Calculated properties

Task: estimate the transition-state theory on optB88-vdW//r2SCAN+rVV10 result for the reaction Ru(EtCp)2 → C14H17Ru* + H* (by C-H scission; Ru(EtCp)2 = bis(ethylcyclopentadienyl)ruthenium) on bare Cu(110) (1.08 nm² cell, gas at 10 Pa) (remark: r2SCAN+rVV10 missed its lab check on sticking probabilities; crowded by its periodic images).
Answer: Arrhenius activation energy at 250 °C, relative to the adsorbed state 0.84 eV and decadic logarithm of the rate coefficient in s⁻¹ for reaction out of the adsorbed state at 250 °C 4.3

Task: estimate the transition-state theory on r2SCAN+rVV10 result for the reaction O-H* + MoO2Cl2 → O-MoO2Cl* + HCl at a full inhibitor layer of butanethiol (bound by BuSH + OH* → C4H9S* + H2O; 3.8 per nm²), less one molecule per cell, on monoclinic HfO2(-111) hydroxylated to 2.3 OH/nm² at terminal sites and 2.3 OH/nm² at bridging sites (1.31 nm² slab cell, gas phase at 10 Pa) (remark: not checked against measurements; from a constrained structure, not a true saddle; with estimated vibrations).
Answer: log10 of the site-normalized net reaction rate in s⁻¹ at 250 °C, with competing channels neglected -1.9, log10 of the site-normalized net reaction rate in s⁻¹ at 400 °C, with competing channels neglected 1.8 and log10 of the site-normalized net reaction rate in s⁻¹ at 550 °C, with competing channels neglected 2.4

Q: What does transition-state theory on r2SCAN+rVV10 give for the reaction MoH(C5H5)2* + H2 → MoH2(C5H5)2* + H* (with that H on an atom that held the fragment) on TiN(111), with a full layer of O in the places of the next N, and H on one O in three, carrying the product of O-H* + MoCp2H2 → O-MoH(C5H5)2* + H2 (0.93 nm² slab cell, gas phase at 10 Pa) (remark: not checked against measurements; a by-product's leaving isn't counted; a product has no bond to the surface, and might desorb; a structure isn't fully relaxed; other bonds change too; the precursor's own reaction is doubtful; the reference surface relaxed to a lower form)?
A: The log10 of the site-normalized net reaction rate in s⁻¹ at 150 °C, with competing channels neglected is -8.2, the log10 of the site-normalized net reaction rate in s⁻¹ at 250 °C, with competing channels neglected is -6.1, the log10 of the site-normalized net reaction rate in s⁻¹ at 350 °C, with competing channels neglected is -4.7 and the log10 of the site-normalized net reaction rate in s⁻¹ at 450 °C, with competing channels neglected is -3.6.

Q: What does transition-state theory on optB88-vdW//r2SCAN+rVV10 give for the reaction [C5H14NSi]* + AlEt3 → Et* + [C5H14NSi]AlEt2* (AlEt3 = triethylaluminium) at a full inhibitor layer of (dimethylamino)trimethylsilane (bound by SiMe3(NMe2) → SiC5H14N* + ½ H2; 2.0 per nm²) on bare W(110) slab (1.48 nm² slab cell, gas phase at 10 Pa) (remark: not checked against measurements; the product can fall back, so it assumes a further step that takes 1 s; with estimated vibrations)?
A: The log10 of the site-normalized net reaction rate in s⁻¹ at 150 °C, with competing channels neglected is -17.7.

Task: estimate the transition-state theory on ωB97M-V//r2SCAN+rVV10 result for H2 adsorbed on a-SiO2 at 4.1 OH nm⁻² with surface-bound O-Co(CO)2* from the CpCo(CO)2 + O-H* ligand-exchange step with cyclopentadiene elimination (lateral cell area: 1.45 nm²) (remark: not checked against measurements; one patch of a glass that a learned potential made; the precursor's own reaction is doubtful; the slab has a lower form).
Answer: log10 of the first-order rate constant for molecular desorption in s⁻¹ at 150 °C 12.4, log10 of the first-order rate constant for molecular desorption in s⁻¹ at 250 °C 12.3, log10 of the first-order rate constant for molecular desorption in s⁻¹ at 350 °C 12.2 and log10 of the first-order rate constant for molecular desorption in s⁻¹ at 450 °C 12.1

Q: What does rev-vdW-DF2//r2SCAN+rVV10 give for the reaction [C2H6N]* + Ru(EtCp)2 → EtCp* + [C2H6N]Ru(EtCp) (Ru(EtCp)2 = bis(ethylcyclopentadienyl)ruthenium) at a full inhibitor layer of (dimethylamino)trimethylsilane (bound by SiMe3(NMe2) → SiC3H9* + C2H6N*; 1.1 per nm²) on Ru(0001), with a quarter layer of O in hcp hollows (2×2) (1.76 nm² cell) (remark: not checked against measurements; a structure isn't fully relaxed)?
A: The reaction energy between isolated reactants and isolated products is 2.91 eV.